First-principles data

We ran DFT (PBEsol) on Al-doped monoclinic ZrO2 (P21/c) with 6.25% of cation sites doped, charge-compensating O vacancies on 1.56% of O sites and uncompensated O vacancies on a further 1.56% (zero external stress, random alloy modelled by one Zr30Al2O62 SQS) (remark: not checked against measurements) and found that its E − E_Pca2_1 is -28.1 meV per formula unit.
When the tetragonal polymorph of HfO2 (P42/nmc) with 6.25% of its cation sites taken by Sc and 6.25% by Ta (zero external stress, random alloy modelled by one Hf28Sc2Ta2O64 SQS) is calculated with DFT (r2SCAN) (remark: the same calculation in r2SCAN+rVV10 missed its lab check; the tetragonal cell has distorted in this method), the E − E_Pca2_1 is 74.6 meV per formula unit.
When antipolar Pbca-Hf0.5Zr0.5O2 with 6.25% of the host cations replaced by aluminum and 1.56% of the oxygen sites left vacant to compensate (zero external stress, random alloy modelled by one Hf15Zr15Al2O63 SQS) is calculated with DFT (r2SCAN) (remark: not checked against measurements), the E − E_Pca2_1 is 4.3 meV per formula unit.
We ran DFT (r2SCAN) on Ga,Ta co-doped antipolar orthorhombic Pbca Hf0.5Zr0.5O2 with 12.5% Ga and 12.5% Ta on the cation sites (zero external stress, random alloy modelled by one Hf12Zr12Ga4Ta4O64 SQS) (remark: not checked against measurements) and found that its E − E_Pca2_1 is 25.1 meV per formula unit.
When non-polar orthorhombic (Pbcn) HfO2 with Al on 12.5% of the cation sites and compensating vacancies on 3.12% of the O sites, with the dopants filling adjacent cation planes in turn, normal to the polar phase's c axis (unstrained Hf28Al4O62 supercell) is calculated with DFT (r2SCAN) (remark: not checked against measurements), the E − E_Pca2_1 is 11.3 meV per formula unit.
When monoclinic P21/c Hf0.5Zr0.5O2 with 12.5% cation-site Er doping and 3.12% of O sites vacant for charge compensation (zero external stress, random alloy modelled by one Hf14Zr14Er4O62 SQS) is calculated with HSE06 on r2SCAN+rVV10 geometries (remark: not checked against measurements), the E − E_Pca2_1 is -40.4 meV per formula unit.
We ran DFT (r2SCAN) on monoclinic P21/c ZrO2 with 9.38% cation-site Mn doping and 4.69% of O sites vacant for charge compensation (zero external stress, random alloy modelled by one Zr29Mn3O61 SQS) (remark: not checked against measurements; a more distorted form of the stress-free polar phase is lower) and found that its E − E_Pca2_1 is -38.9 meV per formula unit.
When monoclinic P21/c HfO2 with 6.25% cation-site Al doping and 1.56% of O sites vacant for charge compensation (zero external stress, random alloy modelled by one Hf30Al2O63 SQS) is calculated with HSE06 on r2SCAN+rVV10 geometries (remark: not checked against measurements), the E − E_Pca2_1 is -68.0 meV per formula unit.
We ran HSE06 on r2SCAN+rVV10 geometries on monoclinic P21/c HfO2 with 3.12% cation-site Be doping and 1.56% of O sites vacant for charge compensation (zero external stress, random alloy modelled by one Hf31BeO63 SQS) (remark: not checked against measurements) and found that its E − E_Pca2_1 is -72.0 meV per formula unit.
When monoclinic Hf0.5Zr0.5O2, space group P21/c, with La on 6.25% and Ta on 6.25% of cation sites (zero external stress, random alloy modelled by one Hf14Zr14La2Ta2O64 SQS) is calculated with DFT (r2SCAN) (remark: not checked against measurements), the E − E_Pca2_1 is -36.9 meV per formula unit.
We ran DFT (r2SCAN) on monoclinic HfO2, space group P21/c, with In on 12.5% and Nb on 12.5% of cation sites (zero external stress, random alloy modelled by one Hf24In4Nb4O64 SQS) (remark: not checked against measurements) and found that its E − E_Pca2_1 is -46.2 meV per formula unit.
When non-polar orthorhombic (Pbcn) HfO2 with In on 18.8% of the cation sites and compensating vacancies on 4.69% of the O sites (stress-free, one quasi-random Hf26In6O61 cell) is calculated with HSE06 on r2SCAN+rVV10 geometries (remark: not checked against measurements), the E − E_Pca2_1 is 43.8 meV per formula unit.
We ran DFT (r2SCAN) on Ce-doped monoclinic ZrO2 (P21/c) with 3.12% of cation sites substituted (zero external stress, random alloy modelled by one Zr31CeO64 SQS) (remark: not checked against measurements) and found that its E − E_Pca2_1 is -43.8 meV per formula unit.
When monoclinic (P21/c) HfO2 with Nb on 12.5% of cation sites and N on 6.25% of anion sites (zero external stress, random alloy modelled by one Hf28Nb4O60N4 SQS) is calculated with DFT (PBEsol) (remark: not checked against measurements), the E − E_Pca2_1 is -71.4 meV per formula unit.
When lanthanum and aluminum co-doped monoclinic ZrO2 (P21/c) on 3.12% and 3.12% of cation sites respectively, with 1.56% of O sites vacant for charge compensation (zero external stress, random alloy modelled by one Zr30LaAlO63 SQS) is calculated with HSE06 on r2SCAN+rVV10 geometries (remark: not checked against measurements), the E − E_Pca2_1 is -49.7 meV per formula unit.
We ran DFT (r2SCAN) on Hf0.5Zr0.5O2 in the tetragonal P42/nmc structure with Co replacing 3.12% of the cations, charge-balanced by vacancies on 1.56% of the O sites (zero external stress, random alloy modelled by one Zr16Hf15CoO63 SQS) (remark: the same calculation in r2SCAN+rVV10 missed its lab check) and found that its E − E_Pca2_1 is 40.3 meV per formula unit.
We ran DFT (PBEsol) on monoclinic Hf0.5Zr0.5O2, space group P21/c, with Gd on 6.25% and Ta on 6.25% of cation sites (zero external stress, random alloy modelled by one Hf14Zr14Gd2Ta2O64 SQS) (remark: not checked against measurements) and found that its E − E_Pca2_1 is -47.7 meV per formula unit.
When HfO2 in the tetragonal P42/nmc structure with Ba replacing 3.12% of the cations, charge-balanced by vacancies on 1.56% of the O sites (zero external stress, random alloy modelled by one Hf31BaO63 SQS) is calculated with HSE06 on r2SCAN+rVV10 geometries (remark: the same calculation in r2SCAN+rVV10 missed its lab check; the tetragonal cell is distorted, and is tetragonal only on average), the E − E_Pca2_1 is 51.2 meV per formula unit.
When monoclinic (P21/c) HfO2 with Gd on 12.5% of the cation sites, Ge on 6.25% of the cation sites and compensating vacancies on 3.12% of the O sites (stress-free, one quasi-random Hf26Gd4Ge2O62 cell) is calculated with HSE06 on r2SCAN+rVV10 geometries (remark: not checked against measurements; a more distorted form of the stress-free monoclinic phase is lower), the E − E_Pca2_1 is -22.3 meV per formula unit.
When the antipolar o-phase (Pbca) of HfO2 in which N replaces 3.12% of the host anions and charge-balancing vacancies take up 1.56% of the O sublattice (unstrained Hf32O61N2 supercell) is calculated with DFT (PBEsol) (remark: not checked against measurements), the E − E_Pca2_1 is -13.5 meV per formula unit.
We ran r2SCAN+rVV10 on tetragonal (P42/nmc) Hf0.5Zr0.5O2 with La on 12.5% of the cation sites, Ti on 6.25% of the cation sites and compensating vacancies on 3.12% of the O sites (stress-free, one quasi-random Hf13Zr13La4Ti2O62 cell) (remark: this method missed its lab check; the tetragonal cell is distorted, and is tetragonal only on average) and found that its E − E_Pca2_1 is -30.2 meV per formula unit.
When monoclinic P21/c Hf0.5Zr0.5O2 with 6.25% cation-site Yb doping and 1.56% of O sites vacant for charge compensation (zero external stress, random alloy modelled by one Hf15Zr15Yb2O63 SQS) is calculated with DFT (r2SCAN) (remark: not checked against measurements), the E − E_Pca2_1 is -47.4 meV per formula unit.
We ran r2SCAN+rVV10 on antipolar orthorhombic (Pbca) ZrO2 doped with 25 cat.% Ce (zero external stress, random alloy modelled by one Zr24Ce8O64 SQS) (remark: not checked against measurements; the polar phase is strongly distorted) and found that its E − E_Pca2_1 is 3.0 meV per formula unit.
We ran r2SCAN+rVV10 on antipolar orthorhombic (Pbca) ZrO2 with Gd on 12.5% of the cation sites, Ti on 6.25% of the cation sites and compensating vacancies on 3.12% of the O sites (stress-free, one quasi-random Zr26Gd4Ti2O62 cell) (remark: not checked against measurements; the polar phase is strongly distorted) and found that its E − E_Pca2_1 is 1.6 meV per formula unit.